Simulation summary

We ran PBEsol on HSE06 geometries on the complex formed by a substitutional Ti impurity at the Hf site and interstitial Li in monoclinic hafnia (q = -1, S = 1, approximate C1 symmetry) and found that its summed spin population Σρ(Hf) is 0.25 electrons, its summed spin population Σρ(Li) is 0.05 electrons, its summed spin population Σρ(O) is 0.34 electrons and its summed spin population Σρ(Ti) is 1.37 electrons. We ran DFT (r2SCAN) on Si dopant at the fcc-Al Σ19[1-10](331) STGB (solute on the most highly compressed Al site, 0.87 nm² of boundary per solute atom) (remark: this method missed its lab check) and found that its solute binding energy relative to a substitutional site in bulk Al, negative if bound is -0.04 eV.